Calculated properties

| formula | symmetry | method | remark | result |
|---|---|---|---|---|
| Cu1 Pd6 Pt3(311̄) surface | P2₁/m, monoclinic | r²SCAN | - | hydrogen adsorption energy calculated with the r²SCAN functional -0.62 eV; ΔE_CO* (r2SCAN) -2.143 eV; difference in adsorption energy (H minus CO) at the r2SCAN level 1.52 eV |
| Co1 Mn3 Si4 | R3, rhombohedral | r²SCAN | - | net magnetic moment μ 0.78 μB per atom |
| Al3 Ru1(212) surface | P4₂/mnm, tetragonal | r2SCAN+rVV10 | may be polar | surface energy 1.99 J/m^2 |
| In1 Sb1 Se2 | R3̄m, rhombohedral | r2SCAN+rVV10 | - | volumetric mass density 6.15 g/cm3; energy relative to competing phases 162 meV per atom; cohesive energy per atom 3.04 eV atom⁻¹; DOS(EF) 0.04 per eV per atom |